Within r2SCAN on PBEsol geometries, a random distribution of P on the Al sublattice of aluminium (Fm-3m) (c = 12.0/100 per lattice site) is found to have an approx. Al share of PDOS(EF) of 81 % and an approx. P share of PDOS(EF) of 19 %.
Within RPBE on r2SCAN+rVV10 geometries, one Zn atom on a free-standing trigonal-prismatic (1H) MoS2 monolayer lacking one S atom in the upper face and the S atom directly beneath it (remark: the same calculation in r2SCAN+rVV10 missed its lab check) is found to have a binding energy at the global-minimum site with respect to the free atom, positive if bound of -0.41 eV, an energy of the transition state for crossing the sheet, with the free atom as zero of 3.46 eV, an energy at the most stable site relative to an adatom on the pristine sheet of 0.26 eV and an energy relative to an adatom on the pristine sheet at the transition state for passing through of 3.30 eV.
An O atom (bonded to 1 In and 2 Ga; to 2 In and 1 Ga without the defect; 3.11 Å from the defect) at an O vacancy holding one H (charge +1; as H on metal; the missing O was bonded to 1 In, 2 Ga and 1 Zn; nearest metals Ga at 2.0 Å, Ga at 2.2 Å, Zn at 2.2 Å, In at 2.6 Å and Ga at 2.9 Å) in amorphous InGaZnO_x (In/Ga/Zn molar ratio 2/3/1) was studied in DFT-r2SCAN (remark: such values missed their lab check; a learned potential made the glass; includes a lasting rearrangement of the glass), where its C_Q (e²qQ/h) of ¹⁷O equals 4.85 MHz and its quadrupolar asymmetry parameter ηQ equals 0.42.
Within PBE0-D3(BJ)//ωB97X-D3(BJ), the gas-phase protolysis Rh(CH2CHCHCH2)Cp + N2H4 → Rh(CH2CHCHCH2)(NH2NH) + CpH (remark: the same calculation in ωB97M-V missed its lab check on transition metals' reaction enthalpies) is found to have a heat of reaction ΔH at 298 K of 140.2 kJ/mol.
Within r2SCAN-D4//ωB97X-D3(BJ), the gas-phase dissociative ionization e⁻ + HfCp(OH)3 → HfCp(OH)2⁺ + OH + 2 e⁻ (remark: not checked against measurements) is found to have a 0 K thermochemical threshold energy of 11.19 eV.
A carbon dopant on an oxygen site in wurtzite zinc monoxide (charge +1, spin 3/2, about C3v symmetry, nucleus: O with 4 Zn at 1.94 to 1.99 Å, 3.22 Å from the atom with the most spin, mean of 3 alike) was studied in DFT-HSE06 (remark: this charge is never the stable one), where its ¹⁷O principal hyperfine coupling constant (smallest in magnitude) equals -1.33 MHz, its principal component of A(¹⁷O) with the second-largest magnitude equals -1.45 MHz, its oxygen-17 hyperfine interaction tensor eigenvalue farthest from zero equals -9.65 MHz and its core spin-polarisation contribution to A_iso(¹⁷O) equals 2.13 MHz.
Within B3LYP-D4/C-PCM, the intermediate in the aqueous cleavage of the Si-O bond of Si(CH(CH3)2)(OH)2-OSiH3 (a cluster model of a low-k film or a silane's monolayer) by F⁻ (3 further explicit waters, etchant at 1 mol/L, associative path; at this point: adduct) is found to have a Si–O distance to the leaving group of 1.754 Å, an interatomic distance between Si and F in the new bond of 1.820 Å and an angle between the newly bound group and the leaving group at the reaction center of 172 degrees.
Within HSE06-D3(BJ)//r2SCAN+rVV10, the reaction [C4H9O3P]H* + Ru(EtCp)(dmpd) → [C4H9O3P]Ru(EtCp)* + Hdmpd (Ru(EtCp)(dmpd) = (2,4-dimethylpentadienyl)(ethylcyclopentadienyl)ruthenium) at a full inhibitor layer of butylphosphonic acid (bound by BuPO3H2 + OH* → PC4H10O3* + H2O; 0.7 per nm²) on amorphous SiO2 with a methylated surface, used as a model of SiOCH, having 2.8 Si-CH3 and 1.4 OH per square nanometer (surface cell area 1.45 nm²) (remark: not checked against measurements; one patch of a glass that a learned potential made; the slab may have a lower form) is found to have a reaction energy with the products still adsorbed, referenced to the separated reactants of -0.22 eV and a ΔEr for non-interacting reactants going to non-interacting products of 0.60 eV.
the reaction H2* + Br* → HBr* + H* on Si-terminated C54-TiSi2(111) was studied in optB88-vdW//rev-vdW-DF2 (remark: not checked against measurements), where its ΔE_rxn (species adsorbed separately) equals 0.74 eV.
Within PBE0-D3(BJ)//ωB97X-D3(BJ), the gas-phase DEA reaction NiOBr + e⁻ → NiBr + O⁻ (remark: not checked against measurements) is found to have a 0 K thermochemical threshold energy of 2.02 eV.
Hf_Mo with an adjacent S vacancy in freestanding single-layer 2H-MoS2 was studied in DFT-HSE06 (remark: such values missed their lab check), where its (0/+) level relative to the valence band maximum equals -0.05 eV, its (0/+) level's depth below the conduction band minimum equals 2.28 eV, its ε(+1/0) − E_vac equals -6.43 eV, its (−/0) level relative to the valence band maximum equals 0.91 eV, its (−/0) level's depth below the conduction band minimum equals 1.31 eV and its ε(0/-1) − E_vac equals -5.47 eV.
the surface step Mo(OH)Cl3* + H* → MoCl3* + H2O* on the (110) face of molybdenum was studied in RPBE//rev-vdW-DF2 (remark: this method puts whole depositions too far uphill), where its ΔE_rxn (species adsorbed separately) equals 1.45 eV.
Within HSE06 on r2SCAN geometries, an O atom (bonded to 2 In and 1 Zn; 3.52 Å from the defect) at an O vacancy holding one H (charge -1; as H on metal; the missing O was bonded to 1 In, 1 Ga and 1 Zn; nearest metals In at 1.7 Å, Zn at 1.8 Å, Ga at 2.3 Å, In at 3.7 Å and In at 4.2 Å) in low-density non-crystalline InGaZnO4 (mass density 4.75 g/cm³) (remark: such values missed their lab check; a learned potential made the glass; metals trap two of the electrons, and in HSE06 such forms are almost never as stable as charge +1) is found to have a C_Q (e²qQ/h) of ¹⁷O of 5.34 MHz.
Within r2SCAN+rVV10, ClF3/Si(100)-(2×1)-H (one H bonded to each dimer atom) (molecular adsorbate, areal density 0.85 nm⁻²) (remark: at best metastable, as a reacted form is lower in r2SCAN+rVV10) is found to have a surface distortion energy of 0.06 eV, an adsorbate contribution to the deformation energy of 0.14 eV, an interaction energy of the deformed adsorbate and surface of -0.64 eV, an E_ads,nl (nonlocal dispersion part of the adsorption energy) of -0.18 eV, a zero-point vibrational energy difference upon adsorption of 0.00 eV and a highest-frequency harmonic mode of the adsorbate of 634 cm-1.
Within ωB97M-V, the gas-phase reaction AlCl3 + H2O → AlCl2(OH) + HCl (remark: not checked against measurements; the saddle lies below the separated products; the reactants first form a complex; the barrier from the reactants' complex may be much higher) is found to have a one-step enthalpic barrier at 298 K, measured from the isolated reactants of -19.0 kJ/mol, a ΔG^‡ at 298 K, 1 bar for one step, referenced to isolated reactants of 21 kJ/mol, a ΔG^‡ at 500 K, 1 bar for one step, referenced to isolated reactants of 48 kJ/mol, a ΔG^‡ at 700 K, 1 bar for one step, referenced to isolated reactants of 75 kJ/mol and a single-step activation entropy from isolated reactants at T = 298 K, p = 1 bar of -133 J/(mol K).
Within transition-state theory on optB88-vdW//r2SCAN+rVV10, the reaction Mo(CO)6 → Mo(CO)5* + CO on Cl- and NH-capped β-Si3N4(0001) (6.0 and 6.0 sites/nm², respectively) (A = 1.50 nm², P = 10 Pa) (remark: not checked against measurements) is found to have a decadic logarithm of the rate constant for release of the gaseous product from the surface in s⁻¹ at 250 °C of 12.9.
Within DFT-r2SCAN, O-site N in an o-phase Hf0.5Zr0.5O2 capacitor with W(001) top and bottom electrodes (site coordinated to 1 W and 2 Zr, 1.8 Å from the electrode's surface plane at interface 2, 7.5×10¹³ cm⁻²) (remark: one site in one model; not checked against measurements) is found to have a ΔEf at the gate-electrode Fermi level, N2 and O2 molecules as references of 2.86 eV.
the gas-phase ion-pair dissociation e⁻ + LuOCl → LuCl⁺ + O⁻ + e⁻ was studied in PBE0-D3(BJ)//ωB97X-D3(BJ) (remark: not checked against measurements), where its 0 K thermochemical threshold energy equals 11.14 eV.
Within HSE06 on r2SCAN+rVV10 geometries, HfO2 (T phase, P42/nmc symmetry) (in-plane cell vectors of the polar phase's (111) plane scaled by -1% biaxial strain, own orientation of lowest energy) (remark: not checked against measurements) is found to have a theoretical E_gap of 6.32 eV.
Within ωB97X-D3(BJ), gaseous SeOBr2⁻ (doublet, anion of: dibromooxoselenium) is found to have a harmonic vibrational wavenumber (mode 1 of 6, in increasing order) of 70 cm-1, a harmonic vibrational wavenumber (mode 2 of 6, in increasing order) of 76 cm-1, a harmonic vibrational wavenumber (mode 3 of 6, in increasing order) of 149 cm-1, a harmonic vibrational wavenumber (mode 4 of 6, in increasing order) of 154 cm-1, a harmonic vibrational wavenumber (mode 5 of 6, in increasing order) of 269 cm-1 and a harmonic vibrational wavenumber (mode 6 of 6, in increasing order) of 966 cm-1.
Within scalar-relativistic LDA, an isolated system of one neutral argon atom and one neutral antimony atom (vs. Ecm, classical scattering on the repulsive part of V(r), lowest state found) (remark: not checked against measurements) is found to have a σm at 100 eV of 4.64 Å², a σm at 300 eV of 2.73 Å², a σm at 1000 eV of 1.39 Å² and a σm at 3000 eV of 0.678 Å².
Sc-substituted AlN in the layered hexagonal phase, kept flat, with Sc at 41.7% cation-site occupancy (epitaxially strained to the (0001) plane of the wurtzite phase at -3% biaxial strain, single Al28Sc20N48 SQS) was studied in r2SCAN+rVV10, where its mean qB(Al) equals 2.51 e, its mean qB(Sc) equals 1.84 e and its mean qB(N) equals -2.23 e.
Within ωB97M-V without VV10//ωB97X-D3(BJ), gaseous MoCp(CO)(NO) (name: carbonyl(cyclopentadienyl)(nitrosyl)molybdenum) is found to have a permanent dipole moment (PDM) of 4.04 D.
the reaction Ru(C6H6)(chd)(g) + 5/2 (CH3)3CNH2(g) → Ru(s) + 39/4 C2H4(g) + 5/2 HCN(g) (chd: 1,3-cyclohexadiene) was studied in RPBE//rev-vdW-DF2 (remark: this method missed its lab check, putting depositions too far uphill), where its electronic reaction energy ΔEr equals 8.01 eV, its ΔrG at 200 °C, pi = 1 bar for every gas equals 0.02 eV, its ΔrG at 300 °C, pi = 1 bar for every gas equals -1.45 eV and its ΔrG at 400 °C, pi = 1 bar for every gas equals -2.91 eV.